{"compound": "ZnNiLa", "space_group": "Pnma, No. 62", "method": "r2SCAN meta-GGA", "mean Bader charge (La) [e]": 1.23, "mean Bader charge (Ni) [e]": -0.91, "mean Bader charge (Zn) [e]": -0.32}